beryllium–niobium neutral-atom pair in isolation, lowest state found, classical two-body scattering using the repulsive portion of V(R), COM collision energy by scalar-relativistic r2SCAN (remark: not checked against measurements) → diffusion cross-section Q⁽¹⁾ at E = 100 eV 2.23 Å², diffusion cross-section Q⁽¹⁾ at E = 300 eV 1.20 Å², diffusion cross-section Q⁽¹⁾ at E = 1000 eV 0.529 Å², diffusion cross-section Q⁽¹⁾ at E = 3000 eV 0.212 Å²
germanium–arsenic neutral-atom pair in isolation, lowest state found, classical two-body scattering using the repulsive portion of V(R), COM collision energy by scalar-relativistic Hartree-Fock (remark: not checked against measurements) → diffusion cross-section Q⁽¹⁾ at E = 100 eV 3.85 Å², diffusion cross-section Q⁽¹⁾ at E = 300 eV 2.39 Å², diffusion cross-section Q⁽¹⁾ at E = 1000 eV 1.35 Å², diffusion cross-section Q⁽¹⁾ at E = 3000 eV 0.696 Å²
gallium–selenium neutral-atom pair in isolation, lowest state found, classical two-body scattering using the repulsive portion of V(R), COM collision energy by scalar-relativistic LDA (remark: not checked against measurements) → diffusion cross-section Q⁽¹⁾ at E = 100 eV 3.74 Å², diffusion cross-section Q⁽¹⁾ at E = 300 eV 2.37 Å², diffusion cross-section Q⁽¹⁾ at E = 1000 eV 1.34 Å², diffusion cross-section Q⁽¹⁾ at E = 3000 eV 0.692 Å²
carbon–rubidium neutral-atom pair in isolation, lowest state found, classical two-body scattering using the repulsive portion of V(R), COM collision energy by scalar-relativistic PBE0 (remark: not checked against measurements) → diffusion cross-section Q⁽¹⁾ at E = 100 eV 2.58 Å², diffusion cross-section Q⁽¹⁾ at E = 300 eV 1.45 Å², diffusion cross-section Q⁽¹⁾ at E = 1000 eV 0.645 Å², diffusion cross-section Q⁽¹⁾ at E = 3000 eV 0.274 Å²
zirconium–palladium neutral-atom pair in isolation, lowest state found, classical two-body scattering using the repulsive portion of V(R), COM collision energy by scalar-relativistic Hartree-Fock (remark: not checked against measurements) → diffusion cross-section Q⁽¹⁾ at E = 100 eV 4.60 Å², diffusion cross-section Q⁽¹⁾ at E = 300 eV 3.03 Å², diffusion cross-section Q⁽¹⁾ at E = 1000 eV 1.77 Å², diffusion cross-section Q⁽¹⁾ at E = 3000 eV 0.943 Å²
aluminum–rubidium neutral-atom pair in isolation, lowest state found, classical two-body scattering using the repulsive portion of V(R), COM collision energy by scalar-relativistic PBE0 (remark: not checked against measurements) → diffusion cross-section Q⁽¹⁾ at E = 100 eV 3.91 Å², diffusion cross-section Q⁽¹⁾ at E = 300 eV 2.11 Å², diffusion cross-section Q⁽¹⁾ at E = 1000 eV 1.02 Å², diffusion cross-section Q⁽¹⁾ at E = 3000 eV 0.465 Å²
sodium–zirconium neutral-atom pair in isolation, lowest state found, classical two-body scattering using the repulsive portion of V(R), COM collision energy by scalar-relativistic r2SCAN (remark: not checked against measurements) → diffusion cross-section Q⁽¹⁾ at E = 100 eV 3.46 Å², diffusion cross-section Q⁽¹⁾ at E = 300 eV 1.90 Å², diffusion cross-section Q⁽¹⁾ at E = 1000 eV 0.946 Å², diffusion cross-section Q⁽¹⁾ at E = 3000 eV 0.435 Å²
an isolated pair of neutral Rb and Zr atoms, lowest electronic state found, classical scattering by the repulsive part of the potential, by centre-of-mass energy by scalar-relativistic LDA (remark: not checked against measurements) → diffusion cross-section Q⁽¹⁾ at E = 100 eV 5.02 Å², diffusion cross-section Q⁽¹⁾ at E = 300 eV 3.07 Å², diffusion cross-section Q⁽¹⁾ at E = 1000 eV 1.60 Å², diffusion cross-section Q⁽¹⁾ at E = 3000 eV 0.836 Å²
argon–arsenic neutral-atom pair in isolation, lowest state found, classical two-body scattering using the repulsive portion of V(R), COM collision energy by scalar-relativistic CCSD(T) (remark: not checked against measurements) → diffusion cross-section Q⁽¹⁾ at E = 100 eV 3.87 Å², diffusion cross-section Q⁽¹⁾ at E = 300 eV 2.23 Å², diffusion cross-section Q⁽¹⁾ at E = 1000 eV 1.09 Å²
yttrium–molybdenum neutral-atom pair in isolation, lowest state found, classical two-body scattering using the repulsive portion of V(R), COM collision energy by scalar-relativistic CCSD(T) (remark: not checked against measurements; less sure, as one determinant describes the pair poorly) → diffusion cross-section Q⁽¹⁾ at E = 100 eV 4.66 Å², diffusion cross-section Q⁽¹⁾ at E = 300 eV 3.05 Å², diffusion cross-section Q⁽¹⁾ at E = 1000 eV 1.70 Å²
antimony–thallium neutral-atom pair in isolation, lowest state found, classical two-body scattering using the repulsive portion of V(R), COM collision energy by scalar-relativistic ωB97M-V (remark: not checked against measurements) → diffusion cross-section Q⁽¹⁾ at E = 100 eV 5.88 Å², diffusion cross-section Q⁽¹⁾ at E = 300 eV 3.92 Å², diffusion cross-section Q⁽¹⁾ at E = 1000 eV 2.30 Å², diffusion cross-section Q⁽¹⁾ at E = 3000 eV 1.28 Å²
fluorine–cadmium neutral-atom pair in isolation, lowest state found, classical two-body scattering using the repulsive portion of V(R), COM collision energy by scalar-relativistic Hartree-Fock (remark: not checked against measurements) → diffusion cross-section Q⁽¹⁾ at E = 100 eV 3.16 Å², diffusion cross-section Q⁽¹⁾ at E = 300 eV 1.84 Å², diffusion cross-section Q⁽¹⁾ at E = 1000 eV 0.919 Å², diffusion cross-section Q⁽¹⁾ at E = 3000 eV 0.426 Å²
boron–phosphorus neutral-atom pair in isolation, lowest state found, classical two-body scattering using the repulsive portion of V(R), COM collision energy by scalar-relativistic MP2 (remark: not checked against measurements) → diffusion cross-section Q⁽¹⁾ at E = 100 eV 1.77 Å², diffusion cross-section Q⁽¹⁾ at E = 300 eV 0.859 Å², diffusion cross-section Q⁽¹⁾ at E = 1000 eV 0.349 Å²
silicon–gold neutral-atom pair in isolation, lowest state found, classical two-body scattering using the repulsive portion of V(R), COM collision energy by scalar-relativistic PBE0 (remark: not checked against measurements) → diffusion cross-section Q⁽¹⁾ at E = 100 eV 4.00 Å², diffusion cross-section Q⁽¹⁾ at E = 300 eV 2.52 Å², diffusion cross-section Q⁽¹⁾ at E = 1000 eV 1.33 Å², diffusion cross-section Q⁽¹⁾ at E = 3000 eV 0.671 Å²
manganese–yttrium neutral-atom pair in isolation, lowest state found, classical two-body scattering using the repulsive portion of V(R), COM collision energy by scalar-relativistic r2SCAN (remark: not checked against measurements) → diffusion cross-section Q⁽¹⁾ at E = 100 eV 3.63 Å², diffusion cross-section Q⁽¹⁾ at E = 300 eV 2.35 Å², diffusion cross-section Q⁽¹⁾ at E = 1000 eV 1.33 Å², diffusion cross-section Q⁽¹⁾ at E = 3000 eV 0.675 Å²
indium–mercury neutral-atom pair in isolation, lowest state found, classical two-body scattering using the repulsive portion of V(R), COM collision energy by scalar-relativistic ωB97M-V (remark: not checked against measurements) → diffusion cross-section Q⁽¹⁾ at E = 100 eV 5.88 Å², diffusion cross-section Q⁽¹⁾ at E = 300 eV 3.85 Å², diffusion cross-section Q⁽¹⁾ at E = 1000 eV 2.21 Å², diffusion cross-section Q⁽¹⁾ at E = 3000 eV 1.24 Å²
boron–thallium neutral-atom pair in isolation, lowest state found, classical two-body scattering using the repulsive portion of V(R), COM collision energy by scalar-relativistic LDA (remark: not checked against measurements) → diffusion cross-section Q⁽¹⁾ at E = 100 eV 2.78 Å², diffusion cross-section Q⁽¹⁾ at E = 300 eV 1.62 Å², diffusion cross-section Q⁽¹⁾ at E = 1000 eV 0.784 Å², diffusion cross-section Q⁽¹⁾ at E = 3000 eV 0.354 Å²
an isolated pair of neutral Sb and Te atoms, lowest electronic state found, classical scattering by the repulsive part of the potential, by centre-of-mass energy by scalar-relativistic r2SCAN (remark: not checked against measurements) → diffusion cross-section Q⁽¹⁾ at E = 100 eV 5.81 Å², diffusion cross-section Q⁽¹⁾ at E = 300 eV 3.73 Å², diffusion cross-section Q⁽¹⁾ at E = 1000 eV 2.12 Å², diffusion cross-section Q⁽¹⁾ at E = 3000 eV 1.13 Å²
gallium–barium neutral-atom pair in isolation, lowest state found, classical two-body scattering using the repulsive portion of V(R), COM collision energy by scalar-relativistic r2SCAN (remark: not checked against measurements) → diffusion cross-section Q⁽¹⁾ at E = 100 eV 4.92 Å², diffusion cross-section Q⁽¹⁾ at E = 300 eV 3.01 Å², diffusion cross-section Q⁽¹⁾ at E = 1000 eV 1.67 Å², diffusion cross-section Q⁽¹⁾ at E = 3000 eV 0.881 Å²
aluminum–silver neutral-atom pair in isolation, lowest state found, classical two-body scattering using the repulsive portion of V(R), COM collision energy by scalar-relativistic PBE0 (remark: not checked against measurements) → diffusion cross-section Q⁽¹⁾ at E = 100 eV 3.66 Å², diffusion cross-section Q⁽¹⁾ at E = 300 eV 2.25 Å², diffusion cross-section Q⁽¹⁾ at E = 1000 eV 1.12 Å², diffusion cross-section Q⁽¹⁾ at E = 3000 eV 0.536 Å²
sulfur–indium neutral-atom pair in isolation, lowest state found, classical two-body scattering using the repulsive portion of V(R), COM collision energy by scalar-relativistic MP2 (remark: not checked against measurements) → diffusion cross-section Q⁽¹⁾ at E = 100 eV 3.98 Å², diffusion cross-section Q⁽¹⁾ at E = 300 eV 2.42 Å², diffusion cross-section Q⁽¹⁾ at E = 1000 eV 1.29 Å²
neon–chlorine neutral-atom pair in isolation, lowest state found, classical two-body scattering using the repulsive portion of V(R), COM collision energy by scalar-relativistic MP2 (remark: not checked against measurements; less sure, as one determinant describes the pair poorly) → diffusion cross-section Q⁽¹⁾ at E = 1000 eV 0.601 Å², diffusion cross-section Q⁽¹⁾ at E = 3000 eV 0.238 Å²
neutral Te atom interacting with a second neutral Te atom in vacuum, lowest state found, classical two-body scattering using the repulsive portion of V(R), COM collision energy by scalar-relativistic PBE0 (remark: not checked against measurements) → diffusion cross-section Q⁽¹⁾ at E = 100 eV 5.94 Å², diffusion cross-section Q⁽¹⁾ at E = 300 eV 3.78 Å², diffusion cross-section Q⁽¹⁾ at E = 1000 eV 2.14 Å², diffusion cross-section Q⁽¹⁾ at E = 3000 eV 1.14 Å²
phosphorus–chlorine neutral-atom pair in isolation, lowest state found, classical two-body scattering using the repulsive portion of V(R), COM collision energy by scalar-relativistic MP2 (remark: not checked against measurements) → diffusion cross-section Q⁽¹⁾ at E = 100 eV 3.23 Å², diffusion cross-section Q⁽¹⁾ at E = 300 eV 1.77 Å², diffusion cross-section Q⁽¹⁾ at E = 1000 eV 0.772 Å², diffusion cross-section Q⁽¹⁾ at E = 3000 eV 0.326 Å²
an isolated pair of neutral H and F atoms, lowest electronic state found, classical scattering by the repulsive part of the potential, by centre-of-mass energy by scalar-relativistic CCSD(T) (remark: not checked against measurements) → diffusion cross-section Q⁽¹⁾ at E = 100 eV 0.362 Å², diffusion cross-section Q⁽¹⁾ at E = 300 eV 0.156 Å², diffusion cross-section Q⁽¹⁾ at E = 1000 eV 0.0423 Å²
potassium–indium neutral-atom pair in isolation, lowest state found, classical two-body scattering using the repulsive portion of V(R), COM collision energy by scalar-relativistic PBE0 (remark: not checked against measurements) → diffusion cross-section Q⁽¹⁾ at E = 100 eV 4.51 Å², diffusion cross-section Q⁽¹⁾ at E = 300 eV 2.64 Å², diffusion cross-section Q⁽¹⁾ at E = 1000 eV 1.38 Å², diffusion cross-section Q⁽¹⁾ at E = 3000 eV 0.684 Å²
fluorine–chromium neutral-atom pair in isolation, lowest state found, classical two-body scattering using the repulsive portion of V(R), COM collision energy by scalar-relativistic LDA (remark: not checked against measurements) → diffusion cross-section Q⁽¹⁾ at E = 100 eV 2.13 Å², diffusion cross-section Q⁽¹⁾ at E = 300 eV 1.23 Å², diffusion cross-section Q⁽¹⁾ at E = 1000 eV 0.615 Å², diffusion cross-section Q⁽¹⁾ at E = 3000 eV 0.265 Å²
an isolated pair of neutral B and Rb atoms, lowest electronic state found, classical scattering by the repulsive part of the potential, by centre-of-mass energy by scalar-relativistic PBE0 (remark: not checked against measurements) → diffusion cross-section Q⁽¹⁾ at E = 100 eV 2.55 Å², diffusion cross-section Q⁽¹⁾ at E = 300 eV 1.35 Å², diffusion cross-section Q⁽¹⁾ at E = 1000 eV 0.582 Å², diffusion cross-section Q⁽¹⁾ at E = 3000 eV 0.236 Å²
an isolated pair of neutral Ba atoms, lowest electronic state found, classical scattering by the repulsive part of the potential, by centre-of-mass energy by scalar-relativistic PBE0 (remark: not checked against measurements) → diffusion cross-section Q⁽¹⁾ at E = 100 eV 6.99 Å², diffusion cross-section Q⁽¹⁾ at E = 300 eV 4.18 Å², diffusion cross-section Q⁽¹⁾ at E = 1000 eV 2.20 Å², diffusion cross-section Q⁽¹⁾ at E = 3000 eV 1.15 Å²
silicon–tin neutral-atom pair in isolation, lowest state found, classical two-body scattering using the repulsive portion of V(R), COM collision energy by scalar-relativistic PBE0 (remark: not checked against measurements; the basis may hold a barely bound electron too tightly) → diffusion cross-section Q⁽¹⁾ at E = 3000 eV 0.583 Å²
nitrogen–titanium neutral-atom pair in isolation, lowest state found, classical two-body scattering using the repulsive portion of V(R), COM collision energy by scalar-relativistic LDA (remark: not checked against measurements) → diffusion cross-section Q⁽¹⁾ at E = 100 eV 1.90 Å², diffusion cross-section Q⁽¹⁾ at E = 300 eV 1.14 Å², diffusion cross-section Q⁽¹⁾ at E = 1000 eV 0.523 Å², diffusion cross-section Q⁽¹⁾ at E = 3000 eV 0.210 Å²
helium–cadmium neutral-atom pair in isolation, lowest state found, classical two-body scattering using the repulsive portion of V(R), COM collision energy by scalar-relativistic ωB97M-V (remark: not checked against measurements) → diffusion cross-section Q⁽¹⁾ at E = 100 eV 1.68 Å², diffusion cross-section Q⁽¹⁾ at E = 300 eV 0.831 Å², diffusion cross-section Q⁽¹⁾ at E = 1000 eV 0.347 Å², diffusion cross-section Q⁽¹⁾ at E = 3000 eV 0.127 Å²